Simulation summary

Calculations on the etch step (*Si)SiCl3 + HF(g) → *SiH + SiCl3F(g) (HF breaking the last Si-Si back bond) on Si(111) terminated with one H per outermost Si atom (1.15 nm² surface cell) with transition-state theory on HSE06-D3(BJ)//r²SCAN+rVV10 (remark: r2SCAN+rVV10 missed its lab check on barriers) yield a log10 of the gas-surface reaction rate per open site in s⁻¹ at 1 Torr and 25 °C, gas phase as the initial state of -26.8, a log10 of the gas-surface reaction rate per open site in s⁻¹ at 1 Torr and 250 °C, gas phase as the initial state of -14.1, a log10 of the gas-surface reaction rate per open site in s⁻¹ at 1 Torr and 600 °C, gas phase as the initial state of -7.2 and a log10 k_ads→TS (s⁻¹) at 25 °C, adsorbed state as reactant of -20.4.
With transition-state theory on HSE06-D3(BJ)//r²SCAN+rVV10, we obtain for the etch step (*O)2SiF(OH) + HCl(g) → (*O)SiClF(OH) + *OH (HCl breaking the Si-O back bond) on amorphous SiO2 with 4.1 OH per nm² (at a site where one Si atom starts bonded to F at 1.59, O at 1.59, O at 1.61, O at 1.63 Å, 1.45 nm² cell) (remark: r2SCAN+rVV10 missed its lab check on barriers; one patch of a glass that a learned potential made; one site of one small amorphous model; the reference surface relaxed to a lower form; the surface is metastable, as it has a lower form) a log10 of the gas-surface reaction rate per open site in s⁻¹ at 1 Torr and 25 °C, gas phase as the initial state of -14.5, a log10 of the gas-surface reaction rate per open site in s⁻¹ at 1 Torr and 250 °C, gas phase as the initial state of -7.4, a log10 of the gas-surface reaction rate per open site in s⁻¹ at 1 Torr and 600 °C, gas phase as the initial state of -3.5, a log10 k_ads→TS (s⁻¹) at 25 °C, adsorbed state as reactant of -12.1, a log10 k_ads→TS (s⁻¹) at 250 °C, adsorbed state as reactant of -1.7 and a log10 k_ads→TS (s⁻¹) at 600 °C, adsorbed state as reactant of 3.8.